At the DFT-PBEsol level, the (010) surface of CoCu5Al4 (C2/m) (7.9 Å film) shows a net moment of 0.1 μB/atom. According to DFT-r2SCAN, the zircon GdVO₄(1 0 0) surface (7.2 Å slab) has a net moment of 1.2 μB/atom. At the DFT-r2SCAN level, the MnFe₄Ni₅(1 1 0) surface (P4/m) (3.9 Å slab) shows a net moment of 2.0 μB/atom. At the HSE03 level, the RuNiCu₂(112̄0) surface (R3m) (6.4 Å slab) (remark: doubtful: the cells may be in different spin or electronic states, so their differences needn't come from the stated change) shows a net moment of 0.5 μB/atom. At the DFT-PBEsol level, BaSr₂Mn₂Si₄O₁₄ (C2) shows a net moment of 0.3 μB/atom. At the HSE12s level, the NiNbGe₂(1 0 0) surface (P4/nmm) (11.0 Å slab) shows a net moment of 0.3 μB/atom. According to DFT-PBEsol, the Co₄PdNi(112̄0) surface (P6̄m2) (5.1 Å slab) has a net moment of 1.4 μB/atom. At the DFT-HSE06 level, the Pd₃Ni₇(1 0 0) surface (C2/m) (12.7 Å slab) (remark: doubtful: the cells may be in different spin or electronic states, so their differences needn't come from the stated change) shows a net moment of 0.7 μB/atom. At the DFT-r2SCAN level, Mn4FeNi5 (P4/mmm) shows a net moment of 2.3 μB/atom. At the DFT-HSE06 level, the CoCu₃Al₄(1 1 0) surface (P4/mmm) (10.3 Å slab) shows a net moment of 0.1 μB/atom. According to DFT-PBEsol, a (010)-oriented film of Rh₃CuZn₂ (≈13-Å-thick layer, film plane {110} in the underlying cubic frame, outermost Cu exchanged for Ni) (remark: doubtful) has a net moment of 0.1 μB/atom. According to DFT (LDA), Fe₃Ni (Fm3̄m) has a net moment of 2.0 μB/atom. According to DFT-PBEsol, the CoNi₂(0 0 1) surface (I4₁/amd) (10.3 Å slab) has a net moment of 1.1 μB/atom. According to r²SCAN+D3(BJ)-ATM, the CuTa₂O₆(1 0 0) surface (Imm2) (11.3 Å slab) has a net moment of 0.1 μB/atom. At the DFT-HSE06 level, the Mg₄VO₅(0 0 1) surface (I4/m) (8.5 Å slab) (remark: not the ground state) shows a net moment of 0.3 μB/atom. According to DFT-PBEsol, a (110)-oriented film of Hf₃MoRu₂ (about 11 Å thick, with iron in place of the outermost ruthenium) (remark: doubtful) has a net moment of 0.2 μB/atom.